DFT results

Crystal  Space group  Method  Result
Co₂Sr₅N₄  P4/ncc, no. 130  r2SCAN meta-GGA  bulk modulus 58 GPa
Cs2Rb2CdSb2  R-3m  r2SCAN+rVV10 shifted to the HSE06 gap  computed absorption edge offset above Eg 0.74 eV; energy at which direct absorption first reaches 10 per micrometre 2.28 eV; coefficient of direct absorption for 589 nm light 3.0 per μm; maximum theoretical PV efficiency for a 0.5-micrometer-thick absorber (direct absorption only) 14.7 %
Np₃PdCs₂O₁₂  R3̄m, no. 166  r2SCAN meta-GGA  magnetic moment per atom 0.00 Bohr magnetons per atom
MoTi₂C₂  C2/m, no. 12  r2SCAN meta-GGA  Ti 3d projected DOS at the Fermi level (states/eV per Ti atom) 0.58; Mo 4d projected DOS at the Fermi level (states/eV per Mo atom) 1.09; C 2p projected DOS at the Fermi level (states/eV per C atom) 0.093
Ag₂LaSbSe₄  Imma, no. 74  r2SCAN+rVV10  E_hull 75 meV/atom; cohesive energy per atom 3.83 eV per atom; ρ 6.62 g/cm3; formation energy with SOC -0.802 eV per atom
Mn2FeZn  P4mm  r2SCAN meta-GGA  fractional change in magnetic moment per fractional change in volume 0.76; bulk modulus under hydrostatic loading 86.4 GPa
Y₃SbS₂  P3̄m1, no. 164  HSE06 hybrid DFT  bandgap calculated with spin–orbit coupling (SOC) 0.00 eV
Au₆Ti₂Hf  C2/m, no. 12  r2SCAN meta-GGA  volume per atom 17.6 Å3/atom
ScRh4ZnIn2  P4/mmm  r2SCAN meta-GGA  C_abs/V of a small sphere in water (400–700 nm) 14 μm²/μm³; C_abs/V of a small sphere in water (700–1350 nm) 4.8 μm²/μm³
Ir₃ZrB₂  P6/mmm, no. 191  r2SCAN meta-GGA  Zr 4d orbital occupancy per atom 2.9; zirconium 4d band centre (filled states only, Fermi level at zero) -2.82 eV; Ir 5d orbital occupancy per atom 7.8; iridium 5d band centre (filled states only, Fermi level at zero) -4.17 eV; B 2p orbital occupancy per atom 2.6; boron 2p band centre (filled states only, Fermi level at zero) -5.61 eV
Cu₂CaSi  R3m, no. 160  r2SCAN meta-GGA  worst-axis resistivity scaling figure of merit ρ0 × λ 33.0 ×10⁻¹⁶ Ω m²
NaAgSnBr4  Imma  HSE06 hybrid DFT  computed bandgap 3.09 eV
C₄H₁₂Br₄PtS₂  P2₁/c, no. 14  r2SCAN+rVV10 shifted to the HSE06 gap  refractive index n (λ → ∞) 2.04; high-frequency dielectric constant ε∞ 4.18; real part of the complex refractive index at 589 nm 2.18; double refraction at long wavelengths 0.073; birefringence at 589 nm 0.122; constringence 8.2
Ga₂Pt₈Sb  C2/m, no. 12  r2SCAN meta-GGA  C_abs/V of a small sphere in water (400–700 nm) 16 μm²/μm³; C_abs/V of a small sphere in water (700–1350 nm) 4.8 μm²/μm³
Sn₂NaK₃O₆  C2/m, no. 12  HSE06 hybrid DFT  computed bandgap 4.34 eV
Fe₃CrSn₂P₆O₂₄  R3, no. 146  r2SCAN+U  CBM effective mass 46.00 m_e
HfY₂N₃  I4/mmm, no. 139  r2SCAN meta-GGA  DOS at EF with SOC 0.18 per eV per atom; cohesive energy per atom with spin-orbit coupling (SOC) 6.68 eV per atom
Na2Cu2NpSe4  C2/m  r2SCAN meta-GGA  Se 4p-band center vs. VBM (occupied states) -3.10 eV
RbBiGeS4  P21/c  r2SCAN+rVV10  Rb 4p orbital occupancy per atom 6.0; Rb 4p-band center vs. VBM (occupied states) -9.98 eV; Bi 6s orbital occupancy per atom 2.0; Bi 6s-band center vs. VBM (occupied states) -9.53 eV; Bi 6p orbital occupancy per atom 2.1; Ge 4s orbital occupancy per atom 1.2
Bi₂PdSr₂  C2/m, no. 12  r2SCAN+rVV10  C_abs/V of a small sphere in water (400–700 nm) 16 μm²/μm³; C_abs/V of a small sphere in water (700–1350 nm) 9.3 μm²/μm³
IrRuV  Cmcm, no. 63  r2SCAN meta-GGA  free-carrier plasma energy without interband screening 5.03 eV; unscreened plasma energy (minimum over polarisation directions) 4.24 eV; energy of the lowest-lying plasmon 11.33 eV; solar-weighted absorptance of an optically thick sample 33 %; fraction of daylight transmitted by a 10-nm-thick film 9 %; width of the energy range where the principal components of Re ε differ in sign 0.00 eV
VFrP₂S₇  C2, no. 5  r2SCAN+rVV10  E_f -0.78 eV per atom
GaBiAsO₆  P3̄1c, no. 163  r2SCAN meta-GGA  L* (CIELAB colour) 49; a* coordinate in CIELAB color space -5; colour coordinate b* 2; C* 5
Ni₂CaK₃F₉  P3̄m1, no. 164  r2SCAN+U  avg. Bader vol. (K) 18.6 Å³; avg. Bader vol. (Ca) 10.9 Å³; avg. Bader vol. (Ni) 8.6 Å³; avg. Bader vol. (F) 14.3 Å³